Simulation summary

hexagonal zinc(II) selenide by HSE06 -> calculated E_g 2.5 eV [experiment: band gap 2.8 eV (wurtzite)]
YCu6Al6 (Immm), (121) surface by r²SCAN -> surface formation energy 1.7 J m-2
AuCu3-type YPt3 by r²SCAN -> magnetic moment per atom 0.0 μB/atom
Zn16Nb7SbN24 (Pm) by r²SCANh -> calculated band gap including spin-orbit coupling 3.15 eV, crystallographic density D_x 5.94 g/cc, signed distance to the hull of all other phases (positive above) 11 meV atom⁻¹
TiNiCu (I4mm, #107) by r²SCAN -> rigidity modulus 67 GPa, elastic modulus (E) 178 GPa
ZnMnSi2O6 (P2_1/c, #14) by r²SCANh -> V/N 11 Å³ per atom
LiHf2Re (Fm-3m), (111) surface by the study of adsorption in BEEF-vdW (on RPBE's structures) -> BEEF-vdW ensemble spread of the H* binding energy 0.14 eV
LaMn2PN (Cmcm, #63) by r²SCAN -> formation enthalpy -1.1 eV/atom
Y4O4S3 (Amm2, #38) by an optimally tuned hybrid (PBE-based) -> tuned short-range Hartree–Fock exchange fraction 26.3 %, WF spread Ω for the orbital used to tune the hybrid 2.96 Å²
Dy2Cu3Ga (Cm, #8), (001) face by r²SCAN -> surface formation energy 1.2 J m-2
Li (Fm-3m), (210) surface by r²SCAN -> surface formation energy 0.5 J m-2
LiCaAs (F-43m) by HSE06 -> formation enthalpy -0.9 eV/atom